α-aluminium oxide, arsenic replacing oxygen, charge 0, spin 1/2, about C2 symmetry, nucleus: Al with 5 O at 1.78 to 2.18 Å, 2.28 Å from the atom with the most spin, mean of 2 alike | DD-PBE0 on HSE06 geometries (remark: the isotropic part lacks core polarization) | a_iso(²⁷Al): 70.4 MHz | axial part b of the aluminum-27 hyperfine interaction (A∥ = A_iso + 2b): 6.83 MHz